{"formula": "Ca2InCrO5", "sg": "Ima2", "xc": "PBE+U", "formation enthalpy [eV atom⁻¹]": -2.50}